Formula & Space group & System & Theory & Remark & Result & measured \\
\hline
orthorhombic MgCdS₂O₈ & Amm2, orthorhombic & - & r2SCAN+D4 & doubtful: it includes the strain energy of another functional's geometry & ΔE_f -1.89 eV per atom & - \\
tetragonal BaPd₂As₂ & P4/mmm, tetragonal & - & r²SCAN & - & cell length a 4.375 Å; unit-cell parameter c 5.817 Å & a = 4.346, c = 5.758 Å (CeMg2Si2 type) \\
hexagonal NiAg(112̄0) slab & P6̄m2, hexagonal & 8.1-Å-thick slab & PBEsol & doubtful & net spin moment 0.19 μB/atom & - \\
monoclinic Zr₅Al₂C₃ & C2/m, monoclinic & B_C defect (site 2 of 2), on 1 of 9 sublattice sites & r²SCAN & doubtful: it includes the strain energy of another functional's geometry & energy of substitution 1.35 eV & - \\